Relaxed structures from a DFT study of these cases:
- an O vacancy with added NH near the interface of Al2O3 on Al0.25Ga0.75N(0001)
- an O vacancy near the interface of Al2O3 on Al0.25Ga0.75N(0001)

They can include metastable forms and reference structures, such as a clean host or a free molecule. Learned potentials proposed many of the starting structures, and made any amorphous part.

A periodic cell (Al71Ga56H5N76O78, charge +2), relaxed in r2SCAN:
286
Lattice="11.4785 0 0 -0.4415 11.47 0 -0.3357 -0.4538 23.5157" pbc="T T T"
N 3.483 0.882 0.03
N 5.57 3.174 0.044
N 2.52 4.001 0.14
N 10.94 4.791 0.138
N 7.831 5.49 0.073
N 0.796 10.083 0.074
N 0.351 1.676 0.209
N 8.713 2.394 0.164
N 4.702 6.288 0.212
N 6.908 8.587 0.194
N 6.528 0.156 0.327
N 1.726 7.076 0.291
N 10.029 7.839 0.341
N 3.935 9.321 0.267
N 9.109 10.916 0.348
Al 5.169 1.45 0.738
Ga 2.174 2.176 0.737
Ga 7.341 3.714 0.701
Ga 10.469 2.996 0.761
Ga 4.316 4.46 0.779
Ga 1.213 5.251 0.826
Ga 9.558 5.995 0.826
Ga 6.53 6.758 0.793
Ga 2.557 10.618 0.778
Ga 10.952 11.332 0.822
Al 8.275 0.712 0.895
Al 3.476 7.566 0.863
Ga 0.346 8.345 0.866
Ga 8.655 9.087 0.915
Al 5.655 9.83 0.873
N 5.169 1.377 2.682
N 2.152 2.154 2.711
N 10.514 2.953 2.714
N 7.394 3.712 2.699
N 4.314 4.478 2.738
N 6.519 6.785 2.749
N 3.396 7.546 2.75
N 2.551 10.653 2.738
N 8.235 0.666 2.773
N 1.238 5.291 2.775
N 9.607 6 2.78
N 0.39 8.291 2.808
N 8.718 9.076 2.831
N 5.655 9.877 2.76
N 10.946 11.355 2.764
Al 3.442 0.916 3.345
Ga 5.634 3.175 3.323
Ga 2.548 3.96 3.349
Al 6.499 0.166 3.351
Ga 0.366 1.682 3.358
Ga 8.734 2.457 3.354
Ga 10.949 4.729 3.382
Ga 7.827 5.487 3.366
Ga 4.75 6.268 3.363
Al 1.682 7.031 3.386
Ga 10.065 7.795 3.39
Ga 6.947 8.565 3.416
Ga 3.869 9.349 3.363
Ga 0.807 10.099 3.405
Ga 9.16 10.875 3.402
N 6.524 0.148 5.257
N 3.412 0.872 5.267
N 0.322 1.696 5.32
N 8.792 2.446 5.315
N 5.646 3.184 5.285
N 2.554 3.953 5.306
N 10.94 4.679 5.347
N 7.816 5.519 5.329
N 4.802 6.291 5.328
N 1.676 7.015 5.288
N 3.851 9.363 5.323
N 10.04 7.821 5.351
N 6.993 8.538 5.372
N 0.835 10.104 5.355
N 9.176 10.811 5.362
Ga 8.288 0.653 5.924
Ga 5.182 1.4 5.907
Ga 2.107 2.167 5.943
Al 10.512 2.929 5.936
Ga 7.419 3.695 5.897
Ga 4.329 4.48 5.891
Ga 1.238 5.231 5.943
Ga 9.622 6.001 5.903
Al 6.536 6.786 5.913
Ga 3.44 7.558 5.928
Ga 0.359 8.305 5.933
Al 8.732 9.061 5.942
Ga 5.644 9.839 5.934
Al 2.56 10.608 5.932
Ga -0.082 -0.107 5.957
N 4.291 4.463 7.845
N 6.552 6.78 7.815
N 2.583 10.576 7.84
N -0.046 -0.083 7.924
N 8.293 0.669 7.891
N 5.176 1.404 7.868
N 2.075 2.201 7.931
N 10.512 2.869 7.854
N 7.449 3.644 7.853
N 1.281 5.199 7.932
N 9.651 5.98 7.857
N 3.456 7.593 7.897
N 0.37 8.286 7.893
N 8.745 9.063 7.86
N 5.61 9.834 7.904
Al 8.765 2.407 8.448
Ga 5.643 3.194 8.431
Ga 7.863 5.461 8.381
Ga 4.781 6.26 8.413
Ga 6.518 0.156 8.518
Ga 3.409 0.893 8.507
Al 0.348 1.659 8.527
Al 2.595 3.938 8.479
Ga 10.947 4.675 8.461
Ga 1.7 7.023 8.507
Ga 10.079 7.771 8.469
Ga 6.965 8.575 8.491
Al 3.873 9.354 8.486
Ga 0.822 10.068 8.529
Ga 9.205 10.861 8.49
N 8.799 2.413 10.342
N 7.868 5.434 10.318
N 5.623 3.224 10.383
N 2.681 3.953 10.405
N 4.824 6.237 10.355
N 10.089 7.731 10.44
N 3.873 9.396 10.393
N 9.226 10.849 10.442
N 6.479 0.158 10.497
N 3.38 0.861 10.486
N 0.321 1.658 10.485
N 10.926 4.648 10.456
N 1.736 7.003 10.508
N 6.938 8.614 10.519
N 0.855 10.015 10.505
Ga 7.429 3.64 10.891
Ga 1.274 5.174 10.904
Ga 9.586 5.952 10.942
Ga 6.597 6.739 10.922
Ga 3.548 7.577 10.949
Ga 5.134 1.471 11.027
Al 10.472 2.889 11.032
Al 4.412 4.519 10.982
Ga 8.786 9.079 10.985
Ga 8.3 0.643 11.076
Ga 2.099 2.199 11.056
Ga 0.372 8.23 11.138
Al 5.584 9.886 11.067
Al 2.553 10.577 11.113
Ga -0.046 -0.191 11.15
H 8.348 0.675 12.612
O 1.166 4.99 12.741
O 4.08 7.484 12.745
O 7.345 3.37 12.755
O 4.801 4.762 12.756
N 7.321 6.57 12.807
O 9.157 9.01 12.814
O 5.274 9.943 12.822
O 4.726 1.993 12.869
O 10.399 2.962 12.862
O 8.759 6.092 12.912
O 2.553 10.782 12.902
O 1.859 2.41 12.987
O -0.232 10.802 12.981
O 0.226 7.885 13.063
H 6.811 5.903 13.377
Al 5.695 3.341 13.629
Al 0.501 3.547 13.643
Al 8.769 2.834 13.747
Al 8.291 7.867 13.746
Al 4.02 6.028 13.787
Al 0.806 6.37 13.81
Al 5.113 8.468 13.89
Al 10.681 9.306 13.913
Al 4.067 10.885 13.911
Al 3.303 2.206 13.992
Al 1.591 -0.258 14.172
O 10.998 5.352 14.522
O 8.689 1.282 14.645
O 2.44 6.241 14.607
O 6.927 8.633 14.697
O 4.117 3.585 14.836
O 5.574 0.424 14.891
O 3.149 0.674 14.947
O 5.159 6.852 14.852
Al 9.254 5.677 14.957
O 9.531 7.542 15.003
O 4.1 9.426 14.978
O 0.452 0.827 15.08
O 6.646 2.909 15.104
O 8.962 3.937 15.067
O 0.719 9.686 15.101
O 9.46 10.193 15.113
Al 10.175 0.46 15.277
O 0.845 3.388 15.379
Al 7.064 1.114 15.492
O 7.461 5.827 15.583
Al 7.979 9.613 15.894
Al 6.5 7.258 16.051
Al 7.429 4.101 16.239
Al -0.125 4.749 16.295
Al 4.557 0.803 16.421
Al 2.337 6.401 16.393
O 7.264 11.057 16.476
Al 0.55 1.959 16.576
Al 4.305 3.894 16.595
O 0.683 6.228 16.695
O 2.47 8.137 16.744
Al 3.964 9.099 16.694
O 10.307 1.303 16.792
O 9.721 5.694 16.814
Al 0.941 9.14 16.765
O 7.943 8.179 16.942
Al 9.624 7.479 16.975
O 6.175 1.404 17.098
O 3.792 2.291 17.129
O 5.274 7.961 17.214
O 5.884 4.425 17.256
O 3.222 5.157 17.257
O 10.753 8.819 17.291
O 3.957 10.739 17.371
O -0.202 3.444 17.539
O 8.473 3.707 17.679
Al 7.158 0.342 18.011
O 1.512 1.343 17.993
Al 9.613 2.405 17.971
O 1.528 9.834 18.343
Al 9.048 5.242 18.587
O 8.496 1.149 18.695
Al 3.252 2.256 18.83
O 9.686 7.119 18.846
Al 5.048 7.595 18.961
Al 10.27 9.265 18.988
Al 1.516 -0.058 19.114
Al 5.854 4.55 19.096
O 5.898 10.741 19.142
O 2.091 3.623 19.189
O 3.72 8.764 19.204
O 8.662 10.04 19.188
O -0.642 10.961 19.193
Al 0.273 3.405 19.346
Al 2.891 5.251 19.256
O 4.613 5.931 19.289
O 1.641 6.58 19.301
Al 4.086 10.613 19.285
O 3.373 0.55 19.5
O 10.573 2.092 19.486
O 4.762 3.185 19.539
O 10.629 4.868 19.47
Al 1.916 8.387 19.505
Al 9.851 0.431 19.599
O 7.502 5.13 19.581
Al -0.218 6.592 19.709
Al 7.104 9.619 19.748
O 6.486 8.027 19.796
O 0.092 8.439 19.936
O 1.565 -0.344 21.032
O 6.699 2 21.219
O 0.536 3.564 21.22
O 3.009 5.066 21.175
O 3.959 10.529 21.205
O 9.287 0.533 21.311
O 2.034 8.585 21.325
O 3.376 2.219 21.446
Al 5.206 2.846 21.444
O 5.765 4.684 21.407
O 8.922 3.772 21.476
Al 7.57 5.047 21.533
O 10.789 6.292 21.461
O 7.232 9.674 21.511
Al 3.153 0.389 21.578
O 7.999 6.844 21.607
O 4.8 7.565 21.579
O 10.009 9.199 21.622
Al 0.462 9.52 21.647
Al 8.314 2.042 21.787
Al 2.221 3.575 21.781
Al 10.575 4.468 21.754
Al 6.608 7.993 21.769
Al 4.443 5.819 21.865
Al 3.644 8.919 21.927
Al 9.605 7.463 22.035
Al 8.741 10.399 22.05
H 0.01 1.194 22.703
H 6.225 -0.317 22.817
H 1.357 6.639 22.786

A periodic cell (Al71Ga56H5N76O78, charge +1, net moment 1 μB), relaxed in r2SCAN:
286
Lattice="11.4785 0 0 -0.4415 11.47 0 -0.3357 -0.4538 23.5157" pbc="T T T"
N 3.49 0.885 0.023
N 5.576 3.177 0.042
N 2.527 3.999 0.131
N 10.946 4.795 0.124
N 7.84 5.495 0.071
N 0.799 10.089 0.068
N 0.354 1.682 0.201
N 8.719 2.399 0.157
N 4.71 6.29 0.209
N 6.918 8.593 0.188
N 6.533 0.163 0.32
N 1.732 7.08 0.283
N 10.037 7.844 0.331
N 3.945 9.327 0.261
N 9.112 10.92 0.336
Al 5.173 1.456 0.731
Ga 2.178 2.177 0.727
Ga 7.346 3.719 0.692
Ga 10.472 3.004 0.754
Ga 4.321 4.463 0.772
Ga 1.217 5.254 0.811
Ga 9.566 6 0.816
Ga 6.537 6.764 0.785
Al 3.483 7.572 0.85
Ga 2.563 10.622 0.765
Ga 10.954 11.338 0.811
Al 8.28 0.718 0.884
Ga 0.351 8.351 0.856
Ga 8.663 9.091 0.905
Al 5.663 9.836 0.865
N 5.167 1.388 2.676
N 2.148 2.163 2.703
N 10.511 2.965 2.709
N 7.393 3.723 2.692
N 4.311 4.486 2.731
N 6.518 6.795 2.742
N 3.393 7.556 2.737
N 2.547 10.664 2.726
N 8.235 0.679 2.764
N 1.234 5.3 2.763
N 9.606 6.01 2.771
N 0.388 8.303 2.798
N 8.719 9.087 2.822
N 5.656 9.889 2.752
N 10.944 11.367 2.754
Al 6.497 0.179 3.342
Al 3.439 0.927 3.337
Ga 5.633 3.188 3.319
Ga 2.543 3.969 3.34
Ga 3.865 9.36 3.348
Ga 0.362 1.693 3.353
Ga 8.73 2.47 3.352
Ga 10.945 4.741 3.378
Ga 7.826 5.498 3.359
Ga 4.747 6.279 3.352
Al 1.678 7.041 3.374
Ga 10.063 7.804 3.383
Ga 6.946 8.576 3.406
Ga 0.804 10.112 3.396
Ga 9.159 10.888 3.392
N 6.517 0.17 5.246
N 3.402 0.889 5.256
N 0.311 1.712 5.314
N 8.78 2.466 5.314
N 5.642 3.204 5.28
N 2.541 3.966 5.295
N 10.925 4.697 5.344
N 7.807 5.537 5.32
N 4.791 6.307 5.314
N 1.662 7.029 5.273
N 10.03 7.833 5.34
N 3.837 9.381 5.303
N 0.823 10.121 5.345
N 9.168 10.831 5.349
N 6.984 8.555 5.361
Ga 8.281 0.671 5.922
Ga 5.172 1.42 5.899
Ga 2.096 2.182 5.94
Al 10.502 2.945 5.937
Ga 7.411 3.72 5.907
Ga 4.316 4.496 5.882
Ga 1.225 5.247 5.937
Ga 9.605 6.018 5.911
Al 6.525 6.8 5.905
Ga 3.425 7.575 5.909
Ga 0.347 8.322 5.927
Al 8.727 9.081 5.928
Ga 5.629 9.86 5.914
Al 2.548 10.625 5.923
Ga 11.385 -0.09 5.959
N 4.27 4.481 7.827
N 6.529 6.799 7.801
N 8.743 9.093 7.834
N 2.566 10.599 7.828
N -0.063 -0.062 7.925
N 8.283 0.695 7.887
N 5.159 1.434 7.854
N 2.057 2.217 7.925
N 10.499 2.888 7.853
N 7.437 3.684 7.868
N 1.26 5.216 7.918
N 9.623 6.003 7.868
N 3.428 7.616 7.865
N 0.351 8.31 7.88
N 5.584 9.863 7.871
Ga 5.624 3.223 8.43
Ga 7.834 5.507 8.429
Ga 4.745 6.286 8.398
Ga 6.955 8.607 8.444
Ga 6.501 0.181 8.499
Ga 3.396 0.912 8.507
Al 0.332 1.676 8.538
Al 8.751 2.435 8.452
Al 2.575 3.957 8.472
Ga 10.926 4.697 8.463
Ga 1.677 7.044 8.497
Ga 10.062 7.8 8.472
Al 3.853 9.369 8.47
Ga 0.808 10.088 8.532
Ga 9.19 10.88 8.504
N 8.782 2.454 10.344
N 4.75 6.262 10.316
N 5.605 3.261 10.378
N 2.654 3.967 10.391
N 7.822 5.515 10.397
N 10.07 7.77 10.438
N 6.932 8.694 10.404
N 3.849 9.405 10.369
N 6.459 0.196 10.463
N 3.37 0.881 10.484
N 0.304 1.674 10.496
N 10.898 4.671 10.452
N 1.687 7.019 10.476
N 0.845 10.038 10.504
N 9.206 10.877 10.462
Ga 7.407 3.684 10.883
Ga 1.251 5.192 10.892
Ga 6.481 6.83 10.934
Ga 5.124 1.501 11.025
Al 10.459 2.914 11.048
Al 4.379 4.552 10.98
Ga 9.585 6 10.959
Ga 3.489 7.59 10.969
Ga 8.743 9.099 11.008
Al 5.576 9.909 11.007
Ga 8.271 0.676 11.065
Ga 2.087 2.216 11.061
Ga 0.353 8.254 11.146
Al 2.549 10.591 11.113
Ga -0.061 -0.187 11.181
H 8.259 0.763 12.601
O 4.74 4.777 12.746
O 1.148 4.985 12.726
N 6.595 7.378 12.702
O 5.291 9.947 12.746
O 7.383 3.52 12.766
O 3.797 7.493 12.786
O 9.11 8.942 12.825
O 4.768 2.028 12.854
O 10.408 2.978 12.877
H 8.147 5.414 12.885
O 2.565 10.788 12.905
O 1.889 2.417 12.991
O -0.25 10.745 12.994
O 8.911 6 13.051
O 0.218 7.864 13.051
Al 5.697 3.41 13.631
Al 0.529 3.54 13.663
Al 8.164 7.741 13.666
Al 5.25 8.341 13.705
Al 8.768 2.849 13.777
Al 3.974 6.045 13.793
Al 0.839 6.37 13.796
Al 10.609 9.225 13.947
Al 4.127 10.784 13.868
Al 3.343 2.17 13.985
Al 1.147 11.164 14.179
O 8.708 1.274 14.631
O -0.383 5.381 14.617
O 2.406 6.161 14.671
O 5.572 0.4 14.848
O 4.162 3.544 14.845
O 6.956 8.624 14.813
O 5.128 6.795 14.872
O 4.2 9.33 14.884
O 3.141 0.669 14.971
Al 9.334 5.704 14.96
O 9.551 7.574 14.984
O 0.459 0.807 15.071
O 6.713 2.907 15.064
O 9.026 3.95 15.087
O 0.736 9.651 15.115
O 9.478 10.187 15.132
Al 10.184 0.444 15.275
O 0.869 3.362 15.399
Al 7.067 1.086 15.46
O 7.504 5.847 15.553
Al 8.007 9.578 15.912
Al 6.502 7.258 16.025
Al 7.477 4.119 16.214
Al -0.079 4.739 16.338
Al 4.539 0.768 16.379
Al 2.352 6.367 16.44
O 7.293 11.052 16.462
Al 0.564 1.934 16.569
Al 4.338 3.87 16.596
Al 4.016 9.053 16.582
O 2.504 8.116 16.736
O 10.319 1.287 16.792
O 9.747 5.706 16.834
Al 0.98 9.128 16.778
O 0.734 6.16 16.889
Al 9.64 7.488 16.978
O 7.983 8.175 17.012
O 6.166 1.379 17.057
O 3.807 2.271 17.129
O 5.923 4.41 17.238
O 5.291 7.942 17.219
O 3.265 5.126 17.292
O 10.794 8.8 17.309
O 3.965 10.682 17.318
O -0.193 3.418 17.554
O 8.495 3.71 17.68
Al 7.163 0.335 17.979
O 1.521 1.327 17.996
Al 9.624 2.396 17.966
O 1.564 9.818 18.362
Al 9.072 5.245 18.587
O 8.495 1.141 18.686
Al 3.267 2.239 18.82
O 9.721 7.12 18.876
Al 5.064 7.586 18.953
Al 10.284 9.238 18.999
Al 1.529 -0.074 19.113
Al 5.882 4.545 19.072
O 5.905 10.729 19.112
O 2.106 3.6 19.207
O 8.681 10.038 19.207
Al 4.091 10.583 19.241
O -0.627 10.942 19.196
Al 0.285 3.379 19.349
Al 2.924 5.227 19.26
O 4.646 5.921 19.305
O 3.741 8.743 19.256
O 1.688 6.57 19.362
O 3.399 0.533 19.481
O 10.575 2.073 19.491
O 4.782 3.187 19.531
O 10.645 4.851 19.493
Al 1.946 8.375 19.529
Al 9.854 0.41 19.585
O 7.521 5.128 19.581
Al -0.178 6.58 19.705
Al 7.11 9.614 19.73
O 6.496 8.021 19.801
O 0.121 8.434 19.953
O 1.584 -0.344 21.029
O 6.707 1.991 21.219
O 0.546 3.54 21.226
O 3.038 5.042 21.181
O 3.982 10.531 21.201
O 9.295 0.531 21.305
O 2.048 8.589 21.348
O 3.397 2.207 21.436
Al 5.219 2.847 21.43
O 5.785 4.676 21.419
O 8.929 3.768 21.474
Al 7.582 5.046 21.526
O 10.813 6.29 21.464
O 7.234 9.677 21.5
Al 3.178 0.38 21.564
O 8.013 6.843 21.606
O 4.818 7.558 21.593
O 10.017 9.198 21.616
Al 0.474 9.519 21.639
Al 10.587 4.466 21.73
Al 8.325 2.038 21.776
Al 2.235 3.559 21.769
Al 6.62 7.994 21.759
Al 4.463 5.812 21.86
Al 3.667 8.921 21.915
Al 9.622 7.46 22.021
Al 8.744 10.396 22.035
H 0.011 1.204 22.695
H 6.226 -0.31 22.809
H 1.361 6.646 22.777

A periodic cell (Al71Ga56H5N76O78), relaxed in r2SCAN:
286
Lattice="11.4785 0 0 -0.4415 11.47 0 -0.3357 -0.4538 23.5157" pbc="T T T"
N 3.488 0.887 0.018
N 5.575 3.178 0.039
N 2.526 4 0.126
N 10.945 4.795 0.113
N 7.84 5.495 0.066
N 0.798 10.091 0.062
N 0.352 1.683 0.196
N 8.719 2.399 0.15
N 4.708 6.291 0.204
N 6.917 8.594 0.185
N 6.532 0.164 0.315
N 1.731 7.081 0.276
N 10.037 7.844 0.326
N 3.944 9.329 0.256
N 9.111 10.921 0.331
Al 5.171 1.459 0.727
Ga 2.177 2.179 0.724
Ga 10.471 3.007 0.748
Ga 7.345 3.72 0.687
Ga 4.319 4.464 0.768
Ga 1.215 5.254 0.805
Ga 9.567 6 0.809
Ga 6.536 6.763 0.781
Al 3.482 7.573 0.845
Ga 2.561 10.624 0.76
Ga 10.953 11.34 0.807
Al 8.279 0.72 0.88
Ga 0.351 8.353 0.851
Ga 8.663 9.092 0.9
Al 5.662 9.837 0.861
N 5.164 1.392 2.671
N 2.146 2.168 2.699
N 10.508 2.968 2.702
N 7.391 3.725 2.686
N 4.308 4.489 2.727
N 6.516 6.798 2.735
N 3.39 7.558 2.732
N 5.653 9.892 2.746
N 2.544 10.668 2.72
N 10.942 11.371 2.749
N 8.232 0.683 2.758
N 1.232 5.303 2.757
N 9.605 6.012 2.763
N 0.387 8.306 2.791
N 8.718 9.09 2.816
Al 6.495 0.184 3.338
Al 3.436 0.931 3.335
Ga 5.631 3.192 3.318
Ga 2.54 3.975 3.341
Ga 3.861 9.363 3.344
Ga 0.358 1.698 3.353
Ga 8.728 2.474 3.352
Ga 10.943 4.744 3.378
Ga 7.825 5.501 3.357
Ga 4.745 6.282 3.351
Al 1.675 7.043 3.373
Ga 10.062 7.805 3.379
Ga 6.944 8.578 3.404
Ga 0.801 10.114 3.395
Ga 9.156 10.891 3.39
N 6.514 0.178 5.238
N 3.398 0.894 5.252
N 0.306 1.72 5.312
N 8.778 2.473 5.311
N 5.638 3.212 5.276
N 2.536 3.974 5.294
N 10.922 4.702 5.338
N 7.805 5.541 5.311
N 4.788 6.312 5.308
N 1.657 7.032 5.271
N 10.029 7.835 5.329
N 3.83 9.385 5.295
N 0.818 10.124 5.341
N 9.166 10.837 5.342
N 6.982 8.56 5.355
Ga 8.279 0.678 5.923
Ga 5.168 1.428 5.899
Ga 2.091 2.189 5.943
Al 10.498 2.955 5.947
Ga 7.409 3.729 5.914
Ga 4.313 4.503 5.886
Ga 1.216 5.252 5.949
Ga 9.601 6.022 5.916
Al 6.524 6.803 5.907
Ga 3.421 7.579 5.91
Ga 0.34 8.324 5.935
Al 8.73 9.084 5.925
Ga 5.623 9.868 5.908
Al 2.543 10.63 5.923
Ga 11.382 -0.084 5.959
N 4.265 4.491 7.827
N 6.529 6.805 7.795
N 8.754 9.095 7.819
N 2.558 10.606 7.824
N -0.064 -0.052 7.919
N 8.28 0.701 7.883
N 5.153 1.445 7.85
N 2.053 2.225 7.923
N 10.493 2.901 7.859
N 7.435 3.692 7.868
N 1.247 5.222 7.925
N 9.616 6.008 7.858
N 3.424 7.621 7.861
N 0.342 8.312 7.884
N 5.572 9.877 7.853
Ga 5.623 3.234 8.437
Ga 4.749 6.297 8.405
Ga 6.958 8.626 8.424
Ga 6.495 0.191 8.495
Ga 3.39 0.919 8.51
Al 0.326 1.686 8.542
Al 8.745 2.442 8.464
Al 2.569 3.967 8.478
Ga 10.903 4.716 8.506
Ga 7.839 5.517 8.459
Ga 1.673 7.05 8.505
Ga 10.052 7.787 8.504
Al 3.845 9.374 8.465
Ga 0.8 10.092 8.535
Ga 9.189 10.88 8.499
N 4.75 6.273 10.321
N 6.932 8.725 10.344
N 8.776 2.455 10.351
N 5.6 3.27 10.377
N 2.65 3.976 10.392
N 7.816 5.519 10.403
N 3.835 9.408 10.362
N 9.213 10.881 10.448
N 6.449 0.212 10.457
N 3.362 0.888 10.483
N 0.301 1.68 10.494
N 10.873 4.691 10.479
N 1.686 7.026 10.477
N 10.058 7.748 10.453
N 0.839 10.042 10.503
Ga 7.405 3.704 10.914
Ga 1.231 5.198 10.889
Ga 6.496 6.835 10.934
Ga 5.116 1.516 11.029
Al 10.457 2.927 11.049
Al 4.379 4.562 10.983
Ga 3.487 7.59 10.983
Ga 8.756 9.1 10.996
Al 5.562 9.924 10.974
Ga 8.272 0.674 11.065
Ga 2.08 2.228 11.068
Ga 0.335 8.25 11.144
Al 2.54 10.597 11.113
Ga -0.065 -0.182 11.183
Ga 9.533 5.999 11.182
H 6.808 8.421 12.353
H 8.29 0.669 12.6
O 4.756 4.771 12.745
O 1.17 4.997 12.722
N 6.621 7.475 12.685
O 5.281 9.927 12.726
O 7.344 3.364 12.754
O 3.801 7.463 12.801
O 9.095 8.951 12.832
O 4.737 2.023 12.859
O 10.413 2.977 12.877
O 2.566 10.794 12.907
O 1.871 2.43 12.994
O 9.043 6.075 13.026
O -0.251 10.744 12.994
O 0.241 7.881 13.054
Al 5.7 3.39 13.626
Al 8.226 7.623 13.623
Al 8.77 2.847 13.75
Al 0.518 3.573 13.679
Al 5.239 8.294 13.742
Al 3.972 6.01 13.813
Al 0.843 6.378 13.786
Al 4.139 10.771 13.847
Al 10.591 9.213 13.946
Al 3.319 2.182 13.992
Al 1.142 11.164 14.181
O 8.697 1.278 14.625
O -0.342 5.34 14.613
O 2.396 6.153 14.68
O 5.565 0.397 14.837
O 4.141 3.566 14.84
Al 9.355 5.677 14.816
O 6.954 8.593 14.811
O 5.083 6.774 14.929
O 4.198 9.328 14.881
O 3.125 0.686 14.985
O 9.607 7.581 15.002
O 0.448 0.801 15.072
O 6.683 2.916 15.093
O 9.031 3.936 15.068
O 0.752 9.656 15.121
O 9.481 10.187 15.134
Al 10.171 0.443 15.269
O 0.877 3.349 15.413
Al 7.059 1.092 15.452
O 7.525 5.855 15.518
Al 8.005 9.555 15.883
Al 6.511 7.244 16.014
Al 7.499 4.14 16.189
Al -0.097 4.736 16.347
Al 4.53 0.762 16.366
Al 2.352 6.355 16.443
O 7.291 11.036 16.443
Al 0.559 1.926 16.562
Al 4.353 3.876 16.587
Al 4.023 9.04 16.577
O 2.51 8.105 16.746
O 10.313 1.279 16.792
O 9.752 5.683 16.82
Al 0.991 9.126 16.776
O 0.739 6.14 16.913
Al 9.655 7.468 16.922
O 8.001 8.168 17.008
O 6.158 1.357 17.056
O 3.818 2.277 17.125
O 5.933 4.433 17.232
O 5.309 7.954 17.228
O 3.272 5.121 17.303
O 10.812 8.78 17.303
O 3.959 10.674 17.312
O -0.202 3.407 17.559
O 8.489 3.703 17.675
Al 7.166 0.312 17.959
O 1.522 1.325 17.996
Al 9.616 2.388 17.963
O 1.572 9.816 18.365
Al 9.08 5.247 18.565
O 8.49 1.125 18.679
Al 3.266 2.238 18.807
O 9.731 7.112 18.867
Al 5.067 7.585 18.95
Al 10.279 9.213 18.978
Al 1.525 -0.079 19.108
Al 5.89 4.549 19.057
O 5.904 10.715 19.104
O 2.105 3.594 19.211
O 8.683 10.026 19.211
Al 4.089 10.579 19.228
O -0.629 10.926 19.184
Al 0.282 3.366 19.345
Al 2.928 5.222 19.252
O 4.65 5.922 19.313
O 3.744 8.738 19.265
O 1.693 6.566 19.37
O 3.402 0.534 19.478
O 10.569 2.061 19.491
O 4.786 3.193 19.527
O 10.644 4.841 19.503
Al 1.947 8.371 19.527
Al 9.852 0.394 19.574
O 7.527 5.127 19.577
Al -0.176 6.574 19.694
Al 7.11 9.604 19.724
O 6.497 8.011 19.808
O 0.121 8.432 19.952
O 1.581 -0.341 21.023
O 6.705 1.988 21.217
O 0.545 3.527 21.225
O 3.04 5.037 21.179
O 3.983 10.533 21.198
O 9.293 0.526 21.298
O 2.046 8.592 21.348
O 3.401 2.206 21.434
Al 5.22 2.85 21.418
O 5.788 4.675 21.421
O 8.927 3.764 21.47
Al 7.585 5.045 21.515
O 10.817 6.289 21.46
O 7.231 9.675 21.497
Al 3.179 0.38 21.555
O 8.015 6.842 21.605
O 4.818 7.558 21.597
O 10.017 9.196 21.619
Al 0.47 9.519 21.629
Al 10.586 4.464 21.711
Al 8.325 2.035 21.769
Al 2.235 3.555 21.761
Al 6.621 7.992 21.756
Al 4.464 5.811 21.852
Al 3.667 8.923 21.908
Al 9.625 7.458 22.015
Al 8.742 10.393 22.03
H 0.012 1.206 22.69
H 6.224 -0.307 22.805
H 1.36 6.648 22.771
